First-principles data

We ran DFT-LDA on ZrMoN$_{2}$ (P$\bar{3}$m1, No. 164) (-2% uniaxial strain along [1-100]) and found that its density of electronic states g(E) within roughly 0.2 eV on either side of the Fermi level is 0.300 states/eV per atom, its Fermi velocity averaged over the Fermi surface is 3.588 10⁵ m/s, its elastic strain energy is 5.330 meV per atom and its uniaxial stress (+ tensile, − compressive) is -8.049 GPa.

We ran PET-MAD-S 1.6+D3(BJ) (machine-learned potential) on YInN$_{2}$ (P3m1, No. 156) and found that its B$_{0}$ is 170 GPa.

When AlB2-type ZrB2 (P6/mmm) (-3.6% biaxial strain in the (0001) plane) is calculated with rSCAN, the calculated energy gap is 0.00 eV.

We ran GGA-PBEsol on Cs$_{2}$Ag$_{4}$Cl$_{4}$IBr (Pm, No. 6) (-0.8% uniaxial strain along [001]) and found that its cell parameter a is 7.764 angstrom, its b-axis length is 5.757 angstrom, its cell parameter along the c axis is 8.746 angstrom, its mass per unit volume is 4.679 g/cc, its ⟨d$_{NN}$⟩ is 2.742 angstrom and its d$_{min}$(Ag–first shell) is 2.553 angstrom.

When In$_{2}$AlSb$_{3}$ (I$\bar{4}$m2, No. 119) is calculated with GGA-PBEsol, the calculated energy gap is 0.44 eV.

We ran MACE-MPA-0 (machine-learned potential) on La$_{2}$GaAlO$_{6}$ (P4/mmm, No. 123) and found that its single-crystal elastic constant C44 is 118.4 GPa.

We ran GGA-PBE on a two-dimensional crystal of WS$_{2}$ (+1.5% uniaxial strain in its plane, at right angles to a shortest lattice vector, other dimensions held) and found that its ⟨d$_{NN}$⟩ is 2.428 angstrom, its vertical distance between the top and bottom atoms is 3.479 angstrom, its d$_{min}$(W–first shell) is 2.404 angstrom and its maximum first-shell bond length around tungsten is 2.796 angstrom.

We ran r2SCAN meta-GGA on BaAs$_{2}$ (P6/mmm, No. 191) (remark: doubtful) and found that its Fermi velocity averaged over the Fermi surface is 3.668 10⁵ m/s.

We ran PET-OMat-S (machine-learned potential) on VW$_{2}$MoSi$_{8}$ (P4/mmm, No. 123) and found that its V/N is 13.5 Å3/atom.

We ran GGA-PBE on Ba$_{2}$Sb$_{2}$O$_{5}$ (P2$_{1}$/c, No. 14) (+1% biaxial strain in the (001) plane) and found that its electron band mass is 0.56 m0.

When Cu$_{2}$FeSSe$_{2}$ (P3m1, No. 156) (+1% uniaxial strain along [11-20]) is calculated with GGA-PBEsol, the cell parameter a is 3.749 angstrom, the cell parameter along the c axis is 17.20 angstrom, the mass per unit volume is 5.871 g/cc, the ⟨d$_{NN}$⟩ is 2.287 angstrom, the d$_{min}$(S–first shell) is 2.214 angstrom and the maximum first-shell bond length around sulfur is 2.497 angstrom.

We ran GGA-PBE on a two-dimensional crystal of Nb$_{3}$Se$_{4}$ and found that its WF is 5.17 eV.